## the reaction Al(CH3)2* + ZrI4* → Al(CH3)2I* + ZrI3* on Al-terminated D023-ZrAl3(110)
harmonic transition-state theory on optB88-vdW//rev-vdW-DF2 results
remark: the same calculation in rev-vdW-DF2 missed its lab check on barriers; close to its periodic image, so may depend on the cell's size; only an estimate, as no saddle converged
log10 of the forward rate constant in s⁻¹ (200 °C, per site at unit coverages): 6.0
log10 of the forward rate constant in s⁻¹ (300 °C, per site at unit coverages): 7.0
log10 of the forward rate constant in s⁻¹ (400 °C, per site at unit coverages): 7.8
log10 of the backward rate constant in s⁻¹ (300 °C, per site at unit coverages): 9.5

## α-cristobalite SiO2(101) with 4.9 single silanols per nm², reaction O-SnBr3* + H2O → O-SnBr2(OH)* + HBr (co-reactant's ligand exchange; following O-H* + SnBr4 → O-SnBr3* + HBr; the grafted Sn is bonded to one O of the surface), 1.63 nm² cell
HSE06-D3(BJ)//r2SCAN+rVV10 with a CCSD(T) cluster correction results
remark: not checked against measurements
adsorption energy before reaction (negative if bound): -0.87 eV
reaction energy (from the separated reactants to the separated products): 0.56 eV
reaction energy (from the separated reactants to the adsorbed products, before desorption): 0.16 eV
desorption energy of the gaseous product: 0.40 eV

## In-Zn-O in the amorphous phase (In:Zn at. ratio 1:5), O atom (bonded to 2 In and 2 Zn; 3.10 Å from the defect) at an O vacancy (charge +2; the missing O was bonded to 2 In and 2 Zn; nearest metals In at 2.4 Å, In at 2.5 Å, Zn at 2.6 Å, Zn at 2.6 Å and Zn at 3.4 Å)
DFT-r2SCAN results
remark: not checked against measurements; a learned potential made the glass; without the cell's charged background, about 0.2 eV higher per unit of positive charge; with the core hole its sign may differ
initial-state O 1s binding-energy shift (relative to its element's mean in the defect-free film): 0.69 eV
initial-state O 1s binding-energy shift (relative to the same atom without the defect): 0.03 eV

## TaCp2 adsorbed on N-terminated ε-TaN(10-11)
r2SCAN+rVV10//rev-vdW-DF2 results
remark: the same calculation in rev-vdW-DF2 missed its lab check
formation energy (against Ta(s), CH4(g) and H2(g)): 8.81 eV

## amorphous HfO₂ with 6.7 OH groups/nm², surface O atom (bonded to 3 Hf; 3.9 Å below the adsorbate-free surface's top heavy atom) beside intact adsorbed Ta(NMe2)5, 0.84 nm⁻² coverage
PBEsol ΔSCF on r2SCAN+rVV10 geometries results
remark: its lab check passed, but had no case like this; one small patch, and a learned potential made the glass; a bond of the surface opens
core-level O 1s binding energy (from the vacuum level of the adsorbate-free surface, calibrated to one measured line): 534.39 eV
core-level O 1s binding-energy shift (relative to the substrate's own line): -0.12 eV

## gas-phase ion-pair formation e⁻ + GeMe2(NMe2) → GeMe2⁻ + NMe2⁺ (rearranged) + e⁻
ωB97M-V//ωB97X-D3(BJ) results
remark: not checked against measurements
thermochemical threshold energy at 0 K: 7.23 eV

## (CH₃)₃CNH₂ on acac-precovered Ir(111) (3.1 acac/nm²), 1.61 nm² cell, acac: acetylacetonate
r2SCAN+rVV10//rev-vdW-DF2 results
remark: the same calculation in rev-vdW-DF2 missed its lab check on clean surfaces; the layer rearranges into a higher form than its reference, and a lower one may exist; the layer has a lower arrangement that the search missed; the search may have missed a lower arrangement of the layer
adsorption energy (negative if bound): -0.71 eV

## rocksalt AlN co-doped with 8.33% Si on the cation sublattice and 8.33% C on the anion sublattice, zero stress, one Al₄₄Si₄C₄N₄₄ special quasirandom structure (SQS)
r2SCAN+rVV10 results
effective coordination number of C: 5.9
mean bond length of C: 1.996 Å

## the gas-phase oxidative addition Ir(acac)(cod) + CH3OH → IrH(CH3O)(acac)(cod), acac: acetylacetonate, cod: 1,5-cyclooctadiene
transition-state theory with Eckart tunneling on PW6B95-D3(BJ)//ωB97X-D3(BJ) results
remark: the same calculation in ωB97M-V missed its lab check on rates; may be far slower at low pressure
log10 of the rate constant in cm³ molecule⁻¹ s⁻¹ (100 °C, high-pressure limit): -34.2
log10 of the rate constant in cm³ molecule⁻¹ s⁻¹ (200 °C, high-pressure limit): -30.2
log10 of the rate constant in cm³ molecule⁻¹ s⁻¹ (300 °C, high-pressure limit): -27.5
log10 of the rate constant in cm³ molecule⁻¹ s⁻¹ (400 °C, high-pressure limit): -25.6

## second intermediate in the aqueous cleavage of the Sn-O bond of SnF3-OSi(OH)3 (a cluster model of a silicate of Sn) by HF2⁻, 3 further explicit waters, etchant at 1 mol/L, a path on which the metal first binds the new group; at this point: with the bond whole and a new group other than water on the metal
ωB97M-V/SMD//B3LYP-D4 results
Sn-O Wiberg bond order (bond to the leaving group): 0.51
intrinsic atomic orbital charge on the central Sn: 2.12 e
intrinsic atomic orbital charge on the leaving O: -1.03 e

## gas-phase dissociative electron attachment e⁻ + PtCl2(PMe3) → PtCl(PMe3)⁻ + Cl
r2SCAN-D4//ωB97X-D3(BJ) results
remark: not checked against measurements
thermochemical threshold energy at 0 K: 1.24 eV

## HI* → H* + I* on CH₂CHCH₂-precovered Rh(111) (3.0 CH₂CHCH₂/nm²), slab area 1.01 × 10⁻¹⁴ cm² per cell
optB88-vdW//rev-vdW-DF2 results
remark: the same calculation in rev-vdW-DF2 missed its lab check on clean surfaces' barriers; the saddle is mainly another motion than the bond's breaking
reverse activation barrier from the separately adsorbed products: 2.03 eV

## gas-phase reaction of Rh(CH₂CHCH₂)(CO) with N₂H₄ giving the oxidative-addition product Rh(CH₂CHCH₂)(NH₂)₂(CO)
CCSD(T)//ωB97X-D3(BJ) results
remark: the same calculation in ωB97M-V missed its lab check on transition metals' reaction enthalpies; a species has a lower, rearranged form
reaction enthalpy at 298 K: -129.1 kJ/mol

## H atom transfer from adsorbed CH₃CH₂CH₂N(CH₃)CH₃ to the Al-terminated Ni₂Al₃(101̄1) surface, leaving CH₃CHCH₂N(CH₃)CH₃*
r2SCAN+rVV10//rev-vdW-DF2 results
remark: not checked against measurements
reaction energy (each species adsorbed separately): -0.71 eV

## defect complex of N_O and H near the interface of amorphous SiO₂ on amorphous InGaZnO₄, 3.0 angstroms inside the InGaZnO₄ (amorphous) from interface 1
HISS results
remark: one site in one model; includes a wider rearrangement of the stack; its depth differs with its charge; the passivant doesn't stay bonded at the defect; not checked against measurements
binding energy (positive if bound) relative to a free H atom (charge +1 before and after): 3.27 eV

## fluorinated monoclinic HfO2(-111), with 18.3 F per nm², reaction Hf(NH2)2* + F* + NH3(g) → Hf(NH2)3* + HF(g) at a top Hf atom (originally bonded to 6 F; already out on the surface, 6.3 Å from its lattice site), in a rebuilt form of the surface, 1.31 nm² cell
rev-vdW-DF2//r2SCAN+rVV10 results
remark: not checked against measurements; the surface has many rebuilt forms, and lower ones may exist; the surface is metastable, as it has a lower form
reaction energy of the ligand's uptake: 0.65 eV

## wurtzite AlN (P63mc), O on N's site next to Y on Al's site, charge 0, spin 1/2, about C1 symmetry, nucleus: Al with 4 N at 1.86 to 1.90 Å, 3.09 Å from the atom with the most spin
DD-PBE0 on HSE06 geometries results
remark: this charge is never the stable one; the isotropic part lacks core polarization
isotropic ²⁷Al hyperfine coupling a: 34.5 MHz
axial ²⁷Al hyperfine coupling b (A∥ = a + 2b): 2.15 MHz

## wz-ZnO:Na,B with 25% Na and 25% B as percentages of all cation sites, σ = 0, monodomain, single SQS configuration, Zn₂₄Na₁₂B₁₂O₄₈
r2SCAN+rVV10 results
remark: this method missed its lab check
piezoelectric constant d33,f of a clamped film (along c): 9.88 pm/V

## gaseous W(CO)(NH3), name: ammine(carbonyl)tungsten
binary-encounter-Bethe (BEB) theory on G0W0 levels//ωB97X-D3(BJ) results
remark: not checked against measurements
electron-impact ionization rate coefficient (Maxwellian electrons, kT = 2 eV): 4.3e-15 m³/s
electron-impact ionization rate coefficient (Maxwellian electrons, kT = 3 eV): 1.6e-14 m³/s
electron-impact ionization rate coefficient (Maxwellian electrons, kT = 5 eV): 5.4e-14 m³/s
electron-impact ionization rate coefficient (Maxwellian electrons, kT = 10 eV): 1.7e-13 m³/s

## bare Ta(110) slab, surface Ta atom (bonded to 10 Ta, and to Cl of the adsorbate; 0.1 Å above the adsorbate-free surface's top heavy atom; one of 8 alike) beside reacted WCl5 (split into ClW (on Ta) and 4 × Cl (on Ta)), 0.81 nm⁻² coverage
r2SCAN+rVV10 results
remark: other products may be lower
shortest bond length Ta-Ta: 2.75 Å
longest bond length Ta-Ta: 3.52 Å
bond length Ta-Cl (to the adsorbate): 2.52 Å

## Cu₃Al (Pmmn, #59), with lattice parameters ordered a < b
RPBE on rescaled r2SCAN geometries results
remark: not checked against measurements
bulk ballistic conductance per area at 300 K (along [100]): 1.01 ×10¹⁵ S/m²

## molybdenum (110) (clean starting surface, added fluorine coverage 1.2 nm⁻²), recoil ejection of Mo from the surface, out-of-plane outward kick to Mo, surface bonds 10 Mo-Mo and 1 Mo-F, 1.48 Å below the highest atom, 0.84 nm² cell, T 0 K
DFT-r2SCAN results
mean length of its Mo-Mo bonds to the surface (before the kick): 2.87 Å
length of its Mo-F bond to the surface (before the kick): 2.32 Å
Bader charge of the kicked Mo (before the kick): 0.12 e
mean Bader charge of the F bonded to it (before the kick): -0.72 e
mean Bader charge of the Mo bonded to it (before the kick): 0.03 e

## the aqueous cleavage of the Si-O bond of Si(OH)2F-OH by F⁻, 3 further explicit waters, etchant at 1 mol/L, associative path
ωB97M-V/SMD//B3LYP-D4 results
remark: this method missed its lab check
electronic energy of the second transition state relative to the separated reactants (Si-O breaks and H transfer): -2.6 kJ/mol
electronic energy of the product complex relative to the separated reactants: -56.0 kJ/mol

## bond-breaking step HCOOH* → HCOO* + hydrogen adatom on ruthenium (101̄5) with a preadsorbed CO density of 8.9 nm⁻², slab area 1.35 × 10⁻¹⁴ cm² per cell
optB88-vdW//rev-vdW-DF2 results
remark: the same calculation in rev-vdW-DF2 missed its lab check on clean surfaces' barriers; the layer rearranges into a higher form than its reference, and a lower one may exist; the search may have missed a lower arrangement of the layer
activation barrier from the adsorbed reactant: 0.48 eV

## ZnS (F4̄3m, #216), Ag_Zn at the (111) intrinsic stacking fault, defect charge of -1
DFT-r2SCAN results
Bader charge of Ag (on the site nearest the fault plane): 0.40 e
distance from Ag to its nearest atom (on the site nearest the fault plane): 2.478 Å
Bader charge of Ag (far from the fault): 0.40 e
distance from Ag to its nearest atom (far from the fault): 2.49 Å

## 4H-SiC (P63mc), B on C's site next to Be on Si's site, in its lowest form at each charge
DFT-r2SCAN results
remark: not checked against measurements
relaxation volume (charge -2, Fermi level at the valence band top): 4.1 Å³
relaxation volume (charge -2, Fermi level at the conduction band bottom): 3.4 Å³
slope of the formation energy with tensile biaxial strain in the (001) plane (charge -2, Fermi level at the valence band top): -22 meV/%
slope of the formation energy with tensile strain under uniaxial stress along [100] (charge -2, Fermi level at the valence band top, minimum over orientations): -38 meV/%
slope of the formation energy with tensile strain under uniaxial stress along [100] (charge -2, Fermi level at the valence band top, maximum over orientations): 6 meV/%

## amorphous In-Ga-Zn-O (In:Ga:Zn = 2:1:1), 12 non-hydroxyl O atoms (those within 4 Å of the defect) at interstitial H (charge +1; as a hydroxyl; nearest metals In at 2.5 Å, In at 2.5 Å, Ga at 2.5 Å, Ga at 2.5 Å and In at 2.9 Å)
DFT-r2SCAN results
remark: not checked against measurements; a learned potential made the glass; without the cell's charged background, about 0.2 eV higher per unit of positive charge
mean initial-state O 1s binding-energy shift (relative to the same atoms without the defect): 0.11 eV

## CoSi (P2₁3, #198), one Br atom captured by the Si monovacancy
DFT-r2SCAN results
remark: not checked against measurements; the small cell strains the interstitial, raising its energy
log10 of the vacancies per host atom needed to trap half of the Br (100 °C): -111.0
log10 of the vacancies per host atom needed to trap half of the Br (400 °C): -61.6
log10 of the vacancies per host atom needed to trap half of the Br (800 °C): -38.6

## ferroelectric o-phase (Pca21) ZrO₂ (001) layer between two grounded N-terminated MoN (0001) contacts, 8 cation layers thick, NiAs-type MoN strained to match the film, abrupt interfaces, single domain, polarization referenced to cubic fluorite
PBEsol with a finer k-mesh on r2SCAN+rVV10 geometries results
remark: the same calculation in HSE06 missed its lab check; the electrode is strained by up to 7.6%; an electrode reconstructed
hole barrier (interface that the polarization points toward): 0.90 eV

## ZrSi₂ (Cmcm, #63), brittle cleavage parallel to the (100) crystallographic plane, C49, lattice axes ordered c < a < b, cleavage plane through a shared atomic layer, 1 Zr and 1 Si per cell exposed on one side versus 1 Zr and 3 Si on the other
DFT-r2SCAN results
remark: r2SCAN probably overstates the clean faces' magnetism; this cut was chosen for its relaxed work, and a flat one may break fewer bonds
rigid separation energy (at a rigid opening of 0.15 Å): 0.106 J/m²
rigid separation energy (at a rigid opening of 0.3 Å): 0.361 J/m²
rigid separation energy (at a rigid opening of 0.45 Å): 0.703 J/m²
rigid separation energy (at a rigid opening of 0.6 Å): 1.081 J/m²
rigid separation energy (at a rigid opening of 0.8 Å): 1.584 J/m²
rigid separation energy (at a rigid opening of 1.05 Å): 2.152 J/m²

## the gas-phase ion-pair formation e⁻ + InCl2(NiPr2) → InCl2⁻ + NiPr2⁺ (rearranged) + e⁻
B2GP-PLYP-D3(BJ)//ωB97X-D3(BJ) results
remark: not checked against measurements
thermochemical threshold energy at 0 K: 3.75 eV

## gaseous AlCl3(NHMe2), name: trichloro(dimethylamine)aluminium
G0W0@ωB97X-D3(BJ)//ωB97X-D3(BJ) results
remark: not checked against measurements
binding energy of occupied level 2 (counted from the highest, with levels of like energy grouped): 11.5 eV
binding energy of occupied level 3 (counted from the highest, with levels of like energy grouped): 11.8 eV
binding energy of occupied level 4 (counted from the highest, with levels of like energy grouped): 11.8 eV
binding energy of occupied level 5 (counted from the highest, with levels of like energy grouped): 13.0 eV
binding energy of occupied level 6 (counted from the highest, with levels of like energy grouped): 13.0 eV
binding energy of occupied level 7 (counted from the highest, with levels of like energy grouped): 14.7 eV